| Compound | Space group | System | Functional | Remark | Surface energy [J/m²] |
|---|---|---|---|---|---|
| Ir$_4$Ru | I4/m, No. 87 | (110) slab, 17.1 Å thick film | MACE-MPA-0 (machine-learned potential) | - | 3.11 |
| RuYSb$_2$ | P4/nmm, No. 129 | (100) slab, 13.0 Å thick film | HSE12s | doubtful: it includes the strain energy of another functional's geometry | 1.18 |
| Mn2Rh3Sb | P-3m1 | (10-10) surface, 11.3 Å film | MACE-MPA-0 (machine-learned potential) | - | 1.67 |
| In$_3$AsS$_2$ | Immm, No. 71 | (001) slab, 11.9 Å thick film | r²SCAN | - | 0.51 |
| potassium monophosphide (KP) | P2$_1$2$_1$2$_1$, No. 19 | (100) slab, 9.0 Å thick film | r²SCAN | - | 0.41 |
| SnAu$_2$BaS$_4$ | I222, No. 23 | (010) slab, 3.8 Å thick film | r2SCAN+SOC | doubtful: it includes the strain energy of another functional's geometry | 0.20 |
| MoSi$_3$C$_4$ | Cm, No. 8 | (010) slab, 4.6 Å thick film | r²SCAN | - | 2.17 |
| V2MoO6 | P42/mnm | (001) surface, 16.5 Å film | MACE-MPA-0 (machine-learned potential) | - | 1.15 |
| ZrSc$_2$YSb$_2$ | I4mm, No. 107 | (100) slab, 8.3 Å thick film | MACE-MPA-0 (machine-learned potential) | - | 0.98 |
| cesium hexachloroplumbate(IV) (Cs$_2$PbCl$_6$) | P$\bar{3}$m1, No. 164 | (10$\bar{1}$0) slab, 18.9 Å thick film | r²SCAN | - | 0.13 |
| WTi$_2$B$_2$ | P4/mbm, No. 127 | (100) slab, 9.0 Å thick film | HSE | doubtful: it includes the strain energy of another functional's geometry | 3.69 |
| Al$_2$Pd$_4$YCa | P$\bar{6}$m2, No. 187 | (11$\bar{2}$0) slab, 10.8 Å thick film | r2SCAN+D3(BJ) | - | 1.57 |
| LiGeBiTe$_3$ | P3m1, No. 156 | (11$\bar{2}$0) slab, 8.5 Å thick film | GGA-PBEsol | - | 0.35 |
| Au3In2Sb | Cmcm | (010) surface, 11.1 Å film | PET-OMat-S (machine-learned potential) | - | 0.46 |
| PdK$_2$Te$_2$ | Immm, No. 71 | (100) slab, 10.0 Å thick film | vdW-DF-cx | doubtful: it includes the strain energy of another functional's geometry | 0.68 |
| CdPb$_2$SeTe$_2$ | Imm2, No. 44 | (010) slab, 9.3 Å thick film | DFT-LDA | doubtful: it includes the strain energy of another functional's geometry | 0.30 |